GGA-PBEsol run on Pd2Ni3Ir3Si8 [#8] finished: density of states within about 0.4 eV of the Fermi level = 0.262 states/eV per atom, energy of mixing from PdNi3Si4 and PdIr3Si4 in the Pm structure = -7.472 meV/atom
GGA-PBE run on SrWO4 [I41/amd], V substituting for W, 12.5% V finished: net spin moment of the cell = 1 μB, largest spin moment on one atom = 0.205 μB
DFT-LDA run on ZrMoCN [#156], (11-20)-oriented surface, 4.5 Å film finished: mean distance to the nearest neighbour = 1.989 Å, distance between the film's outermost nuclei = 3.086 Å, shortest distance between two atoms = 1.914 Å
PET-MAD-S 1.6 (machine-learned potential) run on Y4P2S3 [P-43m] finished: shear modulus (Hill average) = 12.46 GPa, Young's modulus (Hill average) = 34.72 GPa, elastic constant C11 = 91.71 GPa, elastic constant C12 = 35.71 GPa, elastic constant C44 = 6.74 GPa, highest zone-centre vibration of the computed cell = 382.2 cm⁻¹
GGA-PBE run on Al3InGa2N6 [#1], Fe_Al (site 2 of 3), 1 in 9 finished: lattice constant a = 5.232 Å, lattice constant b = 5.606 Å, lattice constant c = 5.608 Å, mean distance from the doped site to its 4 nearest neighbours = 1.992 Å, change in volume per atom = 0.619 %
GGA-PBE run on ReNi2In [#225] finished: net moment = 0.39 μB per atom
GGA-PBEsol run on PtNiSi [#216], (1 1 0)-oriented surface, 3.9 Å film finished: work function = 5.23 eV
GGA-PBE run on sinoite (Si2N2O), (0 1 0)-oriented surface, 8.3 Å film (remark: doubtful: it includes the strain energy of another functional's geometry) finished: surface energy = 2.03 J/m²
r²SCAN run on MoReS2Te2 [#44], neutral V_S (next to 2 Mo and 1 Re), 24-atom cell, from the pure elements finished: defect formation energy = 3.87 eV
DFT-LDA run on orthorhombic NiGe [Pnma], (010) surface, 3.4 Å film finished: density of states within about 0.2 eV of the Fermi level = 0.763 states/eV per atom
PW91 run on rocksalt NaF, neutral H_i, 32-atom cell finished: net spin moment of the cell = 1 μB, largest spin moment on one atom = 0.566 μB
PET-OMAD-S (machine-learned potential) run on Sn2GeSeTe2 [#156], (11-20)-oriented surface, 8.5 Å film finished: surface energy = 0.28 J/m²
BLYP run on FeB-type TiSi [#62], (0 0 1)-oriented surface, 7.4 Å film (remark: doubtful: it includes the strain energy of another functional's geometry) finished: surface energy = 1.93 J/m²
r²SCAN run on YScIn2N4 [#8], (0 1 0)-oriented surface, 6.6 Å film finished: electron affinity = 3.63 eV
r²SCAN run on Sr2Mg3InAg2 [#107] finished: density of states within about 0.4 eV of the Fermi level = 0.505 states/eV per atom
optB88-vdW run on Hf3VSe8 [#12], sheet, 2 layers (remark: doubtful) finished: work function = 5.50 eV
GGA-PBE run on trigonal Te [P3121], (0001) surface, 10.0 Å film (remark: doubtful: it includes the strain energy of another functional's geometry) finished: surface energy = 0.41 J/m²
GGA-PBEsol run on NbMoN2 [#187], Ta_Nb, 1 in 8 finished: substitution energy = 0.03 eV
GGA-PBEsol run on ScN, (110) film, about 10 Å thick, with Ta for the outermost Sc finished: work function = 4.11 eV
HSE run on beta-HgS [#216], (1 1 0)-oriented surface, 4.2 Å film finished: ionization potential = 6.10 eV [experiment: HgS (phase not stated): ionisation energy = 5.9 eV (photoelectric threshold)]
GGA-PBE run on WSSe, neutral S_Se in a sheet, 36-atom cell finished: height between the outermost atoms = 3.309 Å, mean outward shift of the defect site's first shell of neighbours = -0.006 Å, largest shift of a host atom = 0.049 Å
r²SCAN run on In2Ga4AsSb5 [Pm], neutral Sb vacancy (site 2 of 5), 24-atom cell finished: mean outward shift of the defect site's first shell of neighbours = -0.124 Å, largest shift of a host atom = 0.545 Å
PBE+D3(BJ) run on NbW3S5Se3 [#8] finished: lattice constant a = 25.24 Å, lattice constant b = 3.234 Å, lattice constant c = 5.598 Å
GGA-PBE run on LuAu2In [#225], Cd_In, 1 in 8 finished: substitution energy = 0.05 eV